| Compound | Space group | Case | Theory | Remark | Result |
|---|---|---|---|---|---|
| Pt<sub>3</sub>Ni<sub>4</sub> | Immm | (010) surface, 7.1 Å thin film | r2SCAN | - | density of states within about 0.2 eV of the Fermi energy 1.030 states/eV per atom; spin polarisation in the vicinity of the Fermi level -70.09 %; largest atomic spin magnetic moment 1.075 μB |
| Ag<sub>3</sub>Al | C2/c | (001) surface, 7.0 Å thin film | r2SCAN+D3(BJ) | doubtful | density of states within about 0.2 eV of the Fermi energy 0.427 states/eV per atom |
| BaIrAs<sub>2</sub> | Cmcm | (001) surface, 4.5 Å thin film | HSEsol | - | density of states within about 0.2 eV of the Fermi energy 0.389 states/eV per atom |
| Sc<sub>5</sub>Pt<sub>4</sub>Sn | P4/mmm | (110) surface, 9.2 Å thin film | r2SCAN+rVV10+SOC | - | density of states within about 0.2 eV of the Fermi energy 0.443 states/eV per atom |
| YCu<sub>4</sub>Zn<sub>2</sub> | I4/mmm | - | HISS | - | density of states within about 0.2 eV of the Fermi energy 0.383 states/eV per atom |
| HfPt<sub>7</sub> | I4/mmm | (100) surface, 5.9 Å thin film | r2SCAN | - | density of states within about 0.2 eV of the Fermi energy 0.977 states/eV per atom |
| PdAg<sub>4</sub>Zn<sub>5</sub> | P4/mmm | (101) surface, 12.1 Å thin film | r2SCAN | - | density of states within about 0.2 eV of the Fermi energy 0.284 states/eV per atom |
| LaCu<sub>2</sub>GaSn | P4/nmm | (100) surface, 8.7 Å thin film | r2SCAN+SOC | - | density of states within about 0.2 eV of the Fermi energy 0.662 states/eV per atom |
| L21 ZrPd<sub>2</sub>In | - | (110) surface, 6.9 Å thin film | PBEsol | doubtful: the k-mesh, or the interpolation on it, may be too coarse | density of states within about 0.2 eV of the Fermi energy 0.561 states/eV per atom |
| MgZrCo | Cmcm | (110) surface, 12.4 Å thin film | BEEF-vdW | - | density of states within about 0.2 eV of the Fermi energy 0.818 states/eV per atom |
| AuAg<sub>4</sub>In | - | thin film exposing the (100) face, roughly 13 angstroms thick, using the ordered phase's crystallographic axes | r2SCAN | - | density of states within about 0.2 eV of the Fermi energy 0.269 states/eV per atom |
| LaRuNiAs2 | P4/nmm | (100) surface, 8.5 Å film | HSE06 | - | density of states within about 0.2 eV of the Fermi energy 0.454 states/eV per atom |